{"formula": "EuCdSn(10-10) surface", "sg": "P63mc", "case": "16.9 Å slab", "xc": "DFT-HSE06", "remark": "doubtful", "density of states within about 0.2 eV of the Fermi level [states/eV per atom]": 0.260}
{"formula": "MnGaSn", "sg": "I4/mmm", "xc": "DFT (LDA)", "density of states within about 0.2 eV of the Fermi level [states/eV per atom]": 0.793, "spin polarisation near the Fermi level [%]": -27.65, "largest spin moment on one atom [μB]": 1.983}
{"formula": "LaRhNiSnAs(100) surface", "sg": "P4/nmm", "case": "6.4 Å slab", "xc": "HSEsol", "density of states within about 0.2 eV of the Fermi level [states/eV per atom]": 0.590}
{"formula": "MgY2Sc", "sg": "P4mm", "xc": "SCAN+rVV10", "density of states within about 0.2 eV of the Fermi level [states/eV per atom]": 1.400, "mean Fermi velocity [10⁵ m/s]": 2.026}